DFT results

We ran DFT-PBE on cubic IrLaTe (space group P213) and found that its net magnetic moment μ is 0.00 μB per atom.

We ran DFT-HSE06 on Bi2MgTiO6 (space group Cm) and found that its calculated minimum direct energy gap is 3.71 eV.

We ran DFT-r2SCAN on hexagonal SnTi3B4 (space group P-6m2) and found that its net magnetic moment μ is 0.00 μB per atom.

When tetragonal Cs4Ge9 (space group I4mm) is calculated with DFT-r2SCAN, the net magnetic moment μ is 0.00 μB per atom.

When rhombohedral Mn5Ca3O12 (space group R3) is calculated with DFT-r2SCAN, the calculated band gap Eg is 1.17 eV.

We ran r²SCAN+U on Cs3W2Cl9 (space group R3m) and found that its density is 4.21 g/cm³ and its E_hull (compound itself excluded from the hull) is -12 meV/atom.

We ran DFT-r2SCAN on Tl2HgF6 (space group P4/nmm) and found that its net magnetic moment μ is 0.00 μB per atom.

We ran DFT-PBE on orthorhombic Ir3OsRu4 (space group Cmmm) and found that its net magnetic moment μ is 0.00 μB per atom.